Computed values

Task: estimate the DD-PBE0 on HSE06 geometries result for Ga on Al's site next to a vacancy of Al in wurtzite AlN in P63mc (charge -1, spin 1, about C1 symmetry, nucleus: Al with 4 N at 1.86 to 1.89 Å, 1.89 Å from the atom with the most spin) (remark: the isotropic part lacks core polarization).
Answer: ²⁷Al isotropic hyperfine coupling constant -12.6 MHz and ²⁷Al anisotropic hyperfine constant b (A∥ = a + 2b) 0.67 MHz